[mBEEF] tetragonal CeFe2P2(100) surface (I4/mmm), slab thickness = 7.6 Å: work function Φ = 4.18 eV
[HISS] Ni5Ga2Si (I4/mmm), (100) surface, 9.1 Å film: work function Φ = 4.90 eV
[r²SCAN+D3(BJ)-ATM+SOC] Y6In2C (Fm-3m), (111) surface, 16.8 Å film: work function Φ = 3.64 eV
[HISS] tetragonal Ge3Ta4V(101) surface (I4/mcm), slab thickness = 11.1 Å: work function Φ = 4.27 eV
[vdW-DF3-opt2] monoclinic Mo3Ta(100) surface (C2/m), slab thickness = 7.9 Å: work function Φ = 4.33 eV
[DFT-PBEsol] Ag2In5Sr, thin (010)-oriented layer, around 12 Å in thickness, indices relative to the ordered structure's axes, outermost In exchanged for Ga: work function Φ = 4.13 eV
[DFT (r2SCAN)] tetragonal PuSbTe(100) surface (P4/nmm), slab thickness = 6.4 Å: work function Φ = 4.24 eV
[DFT (r2SCAN)] SrAu5Zn (I-4m2), (100) surface, 3.6 Å film: work function Φ = 4.84 eV
[hybrid DFT (HSE06)] CaAu2In2 (I4/mmm), (100) surface, 8.6 Å film: work function Φ = 3.87 eV
[hybrid DFT (HSE06)] Ru3Ti5, thin (110)-oriented layer, with a thickness of about 9 Å: work function Φ = 4.41 eV
[HSE12] orthorhombic InPt3Rh(001) surface (Cmcm), slab thickness = 5.9 Å: work function Φ = 5.11 eV
[DFT (LDA)] orthorhombic ordered Rb0.5K0.5PtO2(010) surface (Amm2), slab thickness = 11.8 Å (remark: doubtful): work function Φ = 3.77 eV